GGA-PBEsol run on MgGeSe2 (space group P-3m1) finished: electron band mass = 0.15 m₀
SOGGA run on titanium tin selenide TiSnSe4 (space group P2221) finished: electron band mass = 0.36 m₀
r2SCAN meta-GGA run on magnesium cadmium zinc oxide Mg2CdZnO4 (space group P-42m) finished: electron band mass = 0.27 m₀
BLYP+D3 run on KBa2SbO (space group P4/mmm) finished: electron band mass = 0.14 m₀
LAK run on calcium silver antimonide CaAgSb (space group P63mc) finished: electron band mass = 0.34 m₀
r2SCAN meta-GGA run on Mg4ZnSe2Te3 (space group R3m) finished: electron band mass = 0.21 m₀
GFN1-xTB (tight binding) run on W5S6Se4 (space group Cm) (remark: doubtful: it relaxed to a cell whose proportions differ from the given one's by over 8%) finished: electron band mass = 0.76 m₀
r2SCAN meta-GGA run on CaOBr (space group C2/m) (remark: doubtful: two programs disagree under PBEsol) finished: electron band mass = 1.52 m₀
r²SCAN+D3(BJ) run on Cd4SSeTe2 (space group P3m1) finished: electron band mass = 0.10 m₀
PBEsol+D3(BJ) run on sodium copper gallium fluoride Na2CuGaF6 (space group C2/m) finished: electron band mass = 0.75 m₀
GGA-PBEsol run on Hg3SbI3 (space group Pm) (remark: doubtful: the gap is so narrow that the bands may be inverted) finished: electron band mass = 0.05 m₀
r²SCAN+D3(BJ) run on Sn2GeS2Se4 (space group P3m1) (remark: doubtful: the gap is so narrow that the bands may be inverted) finished: electron band mass = 0.43 m₀